Computed values

In-Zn-O in the amorphous phase (In:Zn at. ratio 5:1), In atom (bonded to 5 O; to 6 O without the defect; 2.59 Å from the defect) at an O vacancy (charge +2; the missing O was bonded to 4 In and 1 Zn; nearest metals Zn at 2.2 Å, In at 2.5 Å, In at 2.6 Å, In at 2.7 Å and In at 2.8 Å); HSE06 on r2SCAN geometries (remark: such values missed their lab check, which had only other elements; a learned potential made the glass); quadrupole coupling constant C_Q of ¹¹⁵In: -187 MHz
ferroelectric orthorhombic zirconium(IV) oxide, Zr-site Gd; r2SCAN meta-GGA; number of unpaired spins in the +1 charge state (4f electrons not counted): 0.0; number of unpaired spins in the 0 charge state (4f electrons not counted): 1; number of unpaired spins in the -1 charge state (4f electrons not counted): 0.0
isolated Zn⁰–Te⁰ atom pair, lowest electronic state found, classical scattering by the repulsive part of the potential, by centre-of-mass energy; scalar-relativistic LDA (remark: not checked against measurements); cross section for momentum transfer at an energy of 100 eV: 4.36 Å²; cross section for momentum transfer at an energy of 300 eV: 2.83 Å²; cross section for momentum transfer at an energy of 1000 eV: 1.59 Å²; cross section for momentum transfer at an energy of 3000 eV: 0.839 Å²
cleavage of the Si–N bond by aqueous F⁻ in the Si(NH$_2$)$_3$-N(CH$_3$)$_2$ cluster model of SiCN, 3 further explicit waters, etchant at 1 mol/L, associative path; PBE0-D3(BJ)/SMD//B3LYP-D4 (remark: this method missed its lab check); relative Gibbs energy of the pre-reactive complex (25 °C, separated reactants as zero): 25.5 kJ mol⁻¹; ΔG of TS1 for Si-F bond formation at 25 °C with respect to the separate reactants: 74.3 kJ mol⁻¹; free energy of intermediate 1 (adduct) at 25 °C with respect to the separated reactants: 55.3 kJ mol⁻¹; G$_{rel}$ of intermediate 2 (adduct, 25 °C, reference: reactants at infinite separation): 36.5 kJ mol⁻¹; relative Gibbs energy of TS3 (Si-N scission, 25 °C, separated reactants = 0): 54.0 kJ mol⁻¹; G$_{rel}$ of the product complex (25 °C, reference: infinitely separated reactants): -4.3 kJ mol⁻¹
clean silicon (001) 2×1 surface with one gallium atom just beneath the site, reaction SiH2Cl2(g) → SiHCl2* + H* (dissociative adsorption) at the two atoms of one dimer (bare Si and bare Si), 2.36 nm² cell; transition-state theory on rev-vdW-DF2//r2SCAN+rVV10 (remark: r2SCAN+rVV10 missed its lab check on barriers); lg(k/s⁻¹), adsorbed state → TS, at 800 °C: 11.2
reaction Ru(EtCp)2* → Ru(cyclo[C(CHCH3)CHCHCHCH])(EtCp)* + H* on Ru(0001) precovered with 10.1 H per nm², 1.59 nm² cell; r2SCAN+rVV10//rev-vdW-DF2 (remark: the same calculation in rev-vdW-DF2 missed its lab check on clean surfaces' barriers; the search may have missed a lower arrangement of the layer; any barrier to entering the layer is left out); apparent activation barrier, referenced to the gas-phase reactant: -1.14 eV
CHCHCCH/NiSi(010) (Ni/Si-terminated, axis convention b < a < c); optB88-vdW//rev-vdW-DF2 (remark: the same calculation in rev-vdW-DF2 missed its lab check); formation energy referenced to gas-phase CH$_4$ and H$_2$: 3.96 eV
GaN(0001), with NH2 on three in four of the top Ga atoms and NH3 on the rest, band of the scissor of NH2 bonded to Ga (the 3rd highest in wavenumber of 4 such; 2 modes per cell), 1.0 nm² cell; DFT (PBEsol) (remark: the slab has an unscreened polarization field); harmonic vibrational frequency (intensity-weighted average): 1503 1/cm
SiH$_4$ + SiH$_2$ → Si$_2$H$_6$ (insertion, gas phase); transition-state theory with Eckart tunneling on ωB97M-V//ωB97X-D3(BJ) (remark: this method missed its lab check on rates; part of the path wasn't followed, so the barrier may be higher; overstated, as the saddle lies below the reactants; may be far slower at low pressure); high-pressure-limit log₁₀(reaction efficiency per collision) at 100 °C: 0.0; high-pressure-limit log₁₀(reaction efficiency per collision) at 200 °C: -0.1; high-pressure-limit log₁₀(reaction efficiency per collision) at 300 °C: -0.3; high-pressure-limit log₁₀(reaction efficiency per collision) at 400 °C: -0.6
overlayer of OH on Si-terminated Mo$_5$Si$_3$(110), 1.01 nm² cell; rev-vdW-DF2; work function at a coverage of 8.0 per nm²: 4.63 eV; mean net charge per adsorbate from Bader analysis, coverage 8.0 per nm²: -0.73 e; work function at a coverage of 9.9 per nm²: 4.59 eV; mean net charge per adsorbate from Bader analysis, coverage 9.9 per nm²: -0.72 e; work function at a coverage of 11.9 per nm²: 4.76 eV; mean net charge per adsorbate from Bader analysis, coverage 11.9 per nm²: -0.73 e
the reaction Rh(cod)(Cp)* + O* → Rh(cyclo[CCH2CH2CHCHCH2CH2CH])(Cp)* + OH* on Rh(211), cod: 1,5-cyclooctadiene; harmonic transition-state theory on optB88-vdW//rev-vdW-DF2 (remark: the same calculation in rev-vdW-DF2 missed its lab check on barriers); base-10 logarithm of the per-site forward rate constant in s⁻¹ at 200 °C and unit coverages: 6.4; base-10 logarithm of the per-site forward rate constant in s⁻¹ at 300 °C and unit coverages: 7.5; base-10 logarithm of the per-site forward rate constant in s⁻¹ at 400 °C and unit coverages: 8.2; log10 of the reverse rate constant in s⁻¹ at 300 °C, per site at unit coverages: -7.3
amorphous MoO$_3$ slab with a surface OH density of 4.1 per nm², modeling the native oxide on molybdenum, reaction Ru(tmm)(CO)3 → Ru(tmm)(CO)2* + CO (Ru(tmm)(CO)3 = tricarbonyl(trimethylenemethane)ruthenium) at a full inhibitor layer of 3-hexyne (bound by hexyne + H* → C6H11*; 2.7 per nm²), less one molecule per cell,, 1.46 nm² cell; r2SCAN+rVV10 (remark: an unconfirmed saddle; one patch of a glass that a learned potential made); length of the reacting Ru–O bond in the transition-state structure: 2.80 Å; length of the reacting Ru–C bond in the transition-state structure: 2.88 Å
gas-phase reaction Ga(CH2SiMe3)Cl2 → GaCl2 + CH2SiMe3; a collision-limit estimate on CCSD(T)//PBE0-D3(BJ) (remark: not checked against measurements); upper-limit estimate of log10(k$_∞$ / s⁻¹) at T = 200 °C: -16.7; upper-limit estimate of log10(k$_∞$ / s⁻¹) at T = 300 °C: -10.3; upper-limit estimate of log10(k$_∞$ / s⁻¹) at T = 400 °C: -5.8
substitutional chlorine impurity (Cl_O) in amorphous In-Ga-Zn-O of composition In:Ga:Zn = 4:2:3, at an O site originally bonded to In at 2.10 Å, In at 2.11 Å, In at 2.18 Å; r2SCAN meta-GGA (remark: a learned potential made the glass; not checked against measurements; one site in one model; may include the glass's own relaxation; in a larger cell the conduction band may take its electrons; includes a lasting rearrangement of the glass); (1-/1+) level's depth below the conduction band minimum: -1.43 eV
Si(110) with chlorine termination, reaction AsH3(g) + Cl* → AsH2* + HCl(g) (exchange with a surface group; the two bonds swap partners) at a surface Si atom, 1.25 nm² cell; rev-vdW-DF2//r2SCAN+rVV10 (remark: not checked against measurements; includes the strain of a crowded layer); energy change on reactant adsorption (adsorbed minus separated): -0.19 eV; reaction energy from separated reactants to separated products: 0.34 eV
decomposition of adsorbed Al(Me-amd)(CH$_3$)$_2$ to surface-bound Al(Me-amd)(CH$_3$) and CH$_3$ fragments over Al/Rh-terminated RhAl(110), Me-amd: N,N'-dimethylacetamidinate; optB88-vdW//rev-vdW-DF2 (remark: this method puts whole depositions too far uphill); reaction energy for separately adsorbed reactants and products: -0.24 eV
polar o-phase HfO$_2$ (Pca2_1) doped with Sc on 6.25% of cation sites, with 1.56% of the O sites vacant for charge compensation and a further 1.56% vacant uncompensated, stress-free, one quasi-random Hf30Sc2O62 cell, uniform polarization reversal with oxygen crossing the cation planes, through Pbcm; DFT (PBEsol) (remark: not checked against measurements); polarisation switching barrier: 164.9 meV per formula unit; energy of the switched state relative to the initial state, with the dopant sites unchanged: 11.1 meV per formula unit; P$_s$ along c (ΔP/2): 67.1 μC/cm²
unsupported (011) nanosheet comprising 6 cationic layers of orthorhombic Pca21-Hf$_{0.5}$Zr$_{0.5}$O$_2$, polar axis c, Hf and Zr in alternate planes, bare; r2SCAN on r2SCAN+rVV10 geometries (remark: not checked against measurements; includes the effect of the field from its faces' net charge; it may have no barrier to the lower form; only metastable); slab energy in excess of the bulk crystal divided by the total area of both surfaces: 1.859 J/m2; energy with respect to the bulk monoclinic (P21/c) phase: 779.6 meV per cation
CH$_3$ on unpassivated, bare Ir(111), coverage 0.98 per nm², intact; r2SCAN+rVV10; E$_{def}$,surf: 0.09 eV; adsorbate strain energy (distortion/interaction analysis): 0.31 eV; interaction energy of the deformed adsorbate and surface: -2.47 eV; non-local dispersion part of the adsorption energy: -0.18 eV; change in vibrational zero-point energy (ZPE) due to adsorption: 0.16 eV; highest harmonic vibrational frequency of the adsorbate: 3105 1/cm
single uncharged cobalt atom in free space, lowest spin-unrestricted state found; scalar-relativistic r2SCAN (remark: r2SCAN's free Co atom has a configuration that isn't the lowest in CCSD(T)); net number of unpaired spins: 3; highest occupied orbital energy: -4.22 eV
Si(OEt)4 adsorbed on hydroxylated hexagonal La2O3(0001), with 10.0 OH per nm², coverage 0.83 per nm², intact; RPBE-D3//r2SCAN+rVV10 (remark: not checked against measurements; one of several forms of this termination; the surface is metastable, as it has a lower form); adsorption energy, negative when adsorption is favourable: -1.32 eV
an isolated pair of neutral Rb and Hf atoms, lowest electronic state found, spin-unrestricted; scalar-relativistic MP2 (remark: unlike r2SCAN's); number of unpaired electrons (n$_α$ − n$_β$) at r = 1.3 Å: 1
reaction V(O)H$_3$(g) + e⁻ → VH$_3$(g) + O⁻(g); CCSD(T)//ωB97X-D3(BJ) (remark: not checked against measurements; some of this molecule's thresholds have a large triples correction); thermochemical threshold at 0 K: 5.25 eV
free pair of neutral zirconium atoms, lowest electronic state found, spin-unrestricted; scalar-relativistic Hartree-Fock (remark: unlike r2SCAN's); number of unpaired electrons (n$_α$ − n$_β$) at r = 0.3 Å: 2; number of unpaired electrons (n$_α$ − n$_β$) at r = 1.3 Å: 2; number of unpaired electrons (n$_α$ − n$_β$) at r = 1.4 Å: 2; number of unpaired electrons (n$_α$ − n$_β$) at r = 1.5 Å: 2; number of unpaired electrons (n$_α$ − n$_β$) at r = 1.6 Å: 2; number of unpaired electrons (n$_α$ − n$_β$) at r = 1.8 Å: 2